When a-HfZrTaO$_x$ (Hf:Zr:Ta = 40:39:21) is calculated with r2SCAN with HSE06's shift (remark: a learned potential made the glass), the calculated Tauc gap is 4.94 eV and the refractive index at 633 nm is 2.144.
When a-TiZrTaO$_x$ (Ti:Zr:Ta = 67:20:13) is calculated with DFT-r2SCAN (remark: a learned potential made the glass), the static dielectric constant is 26.7.
When amorphous Ge29Sb22Se49 is calculated with DFT-r2SCAN (remark: a learned potential made the glass), the static dielectric constant is 23.0.
We ran DFT-r2SCAN on a-SiAlZnO$_x$ (Si:Al:Zn = 53:25:22) (remark: a learned potential made the glass) and found that its static dielectric constant is 6.10.
When a-LaZrSiO$_x$ (La:Zr:Si = 60:31:9) is calculated with r2SCAN with HSE06's shift (remark: a learned potential made the glass), the calculated Tauc gap is 5.20 eV and the refractive index at 633 nm is 2.053.
We ran r2SCAN+rVV10 on a-C:H (31 at.% H, ρ = 1.988 g/cm³) (remark: a learned potential made the glass) and found that its Young's modulus is 166 GPa, its mean coordination is 3.23, its mean bond length is 1.437 Å, its formation energy is 0.235 eV/atom and its pressure is 7.1 GPa.
We ran DFT-r2SCAN on a-Ge–Te–S (47 at.% Ge, 5 at.% Te and 48 at.% S) (remark: a learned potential made the glass) and found that its static dielectric constant is 17.5.
When a-In–Ge–Te (16 at.% In, 22 at.% Ge and 62 at.% Te) is calculated with r2SCAN+rVV10 (remark: a learned potential made the glass), the density is 5.575 g/cm³, the Young's modulus is 24.6 GPa, the mean coordination is 2.99, the mean bond length is 2.775 Å and the formation energy is -0.0918 eV/atom.
We ran r2SCAN with HSE06's shift on a-Ge–Sb–Te (29 at.% Ge, 19 at.% Sb and 52 at.% Te) (remark: a learned potential made the glass; this method failed a lab check: Tauc gap, between like materials) and found that its calculated Tauc gap is 0.535 eV.
We ran DFT-r2SCAN on amorphous Si64Al36 oxide (remark: a learned potential made the glass) and found that its formation energy is -2.946 eV/atom.
When amorphous As35Ge9S56 is calculated with r2SCAN+rVV10 (remark: a learned potential made the glass), the density is 3.134 g/cm³, the Young's modulus is 15.2 GPa, the mean coordination is 2.53, the mean bond length is 2.293 Å and the formation energy is -0.116 eV/atom.
We ran r2SCAN+rVV10 on a-InAlZnSnO$_x$ (In:Al:Zn:Sn = 35:27:20:18) (remark: a learned potential made the glass) and found that its density is 5.736 g/cm³, its Young's modulus is 115 GPa, its mean coordination of the cations is 5.14, its mean bond length is 2.028 Å and its formation energy is -2.13 eV/atom.
When a-SiC (atomic ratio Si:C = 17:83, ρ = 2.078 g/cm³) is calculated with r2SCAN+rVV10 (remark: a learned potential made the glass), the Young's modulus is 178 GPa, the mean coordination is 3.23, the mean bond length is 1.625 Å, the formation energy is 0.576 eV/atom and the pressure is -2.5 GPa.
When a-InSnGaAlO$_x$ (In:Sn:Ga:Al = 50:27:14:9) is calculated with r2SCAN with HSE06's shift (remark: a learned potential made the glass), the refractive index at 633 nm is 2.040.
We ran DFT-r2SCAN on amorphous zirconium silicon titanium hafnium oxide (Zr$_{0.48}$Si$_{0.22}$Ti$_{0.18}$Hf$_{0.12}$O$_2$) (remark: a learned potential made the glass) and found that its static dielectric constant is 17.6.
We ran r2SCAN+rVV10 on a-Si$_{0.506}$N$_{0.494}$:H (15 at.% H, ρ = 2.571 g/cm³) (remark: a learned potential made the glass) and found that its Young's modulus is 171 GPa, its mean bond length is 1.813 Å, its formation energy is -0.738 eV/atom and its pressure is -1.6 GPa.
When a-Si-Al-O-N (cation ratio Si:Al = 73:27, N/(N+O) = 0.53) is calculated with DFT-r2SCAN (remark: a learned potential made the glass), the static dielectric constant is 7.40.
When a-Si-Ca-La-B-O-N (cation ratio Si:Ca:La:B = 52:22:14:12, N/(N+O) = 0.42) is calculated with r2SCAN+rVV10 (remark: a learned potential made the glass), the mean bond length is 2.053 Å and the formation energy is -2.35 eV/atom.
When amorphous Si87Al8B5 oxynitride with 46% N is calculated with r2SCAN+rVV10 (remark: a learned potential made the glass), the density is 2.677 g/cm³, the Young's modulus is 149 GPa, the mean coordination of the cations is 3.93, the mean bond length is 1.684 Å and the formation energy is -1.98 eV/atom.
When a-Ge–As–Te (25 at.% Ge, 15 at.% As and 60 at.% Te) is calculated with r2SCAN+rVV10 (remark: a learned potential made the glass), the density is 5.325 g/cm³, the Young's modulus is 20.9 GPa, the mean coordination is 2.69, the mean bond length is 2.647 Å and the formation energy is 0.0709 eV/atom.
We ran r2SCAN with HSE06's shift on a-Ge–Sb–Te (31 at.% Ge, 15 at.% Sb and 54 at.% Te) (remark: a learned potential made the glass) and found that its refractive index at 1550 nm is 4.696.
We ran DFT-r2SCAN on a-As–S (15 at.% As and 85 at.% S) (remark: a learned potential made the glass) and found that its static dielectric constant is 5.56.
When amorphous Si50Na23P21Al6 oxide is calculated with r2SCAN+rVV10 (remark: a learned potential made the glass), the density is 2.344 g/cm³, the Young's modulus is 46.5 GPa, the mean coordination of the cations is 4.23, the mean bond length is 1.828 Å and the formation energy is -2.76 eV/atom.
When a-Si-Ba-O-N (cation ratio Si:Ba = 79:21, N/(N+O) = 0.55) is calculated with r2SCAN+rVV10 (remark: a learned potential made the glass), the density is 3.514 g/cm³, the Young's modulus is 108 GPa, the mean coordination of the cations is 4.72, the mean bond length is 2.096 Å and the formation energy is -1.97 eV/atom.
When amorphous Al80Si13B7 oxynitride with 50% N is calculated with r2SCAN with HSE06's shift (remark: a learned potential made the glass), the calculated Tauc gap is 4.66 eV and the refractive index at 633 nm is 1.880.
We ran DFT-r2SCAN on a-HfScO$_x$ (Hf:Sc = 75:25) (remark: a learned potential made the glass) and found that its static dielectric constant is 18.9.
We ran r2SCAN+rVV10 on a-ZnAlO$_x$ (Zn:Al = 70:30) (remark: a learned potential made the glass) and found that its density is 4.715 g/cm³, its Young's modulus is 105 GPa, its mean coordination of the cations is 4.17, its mean bond length is 1.920 Å and its formation energy is -2.12 eV/atom.
We ran DFT-r2SCAN on a-SiYO$_x$ (Si:Y = 71:29) (remark: a learned potential made the glass) and found that its calculated gap with tail states is 4.73 eV.
When a-SnSiWO$_x$ (Sn:Si:W = 57:25:18) is calculated with r2SCAN with HSE06's shift (remark: a learned potential made the glass), the calculated Tauc gap is 3.84 eV and the refractive index at 633 nm is 1.885.
When a-B-Si-O-N (cation ratio B:Si = 53:47, N/(N+O) = 0.45) is calculated with DFT-r2SCAN (remark: a learned potential made the glass), the static dielectric constant is 4.93.
We ran DFT-r2SCAN on a-In-Ga-Sn-O (cation ratio In:Ga:Sn = 66:24:10) (remark: a learned potential made the glass) and found that its static dielectric constant is 15.9.
When a-SiCN (atomic ratio Si:C:N = 54:15:31, ρ = 2.881 g/cm³) is calculated with DFT-r2SCAN (remark: a learned potential made the glass), the static dielectric constant is 12.5.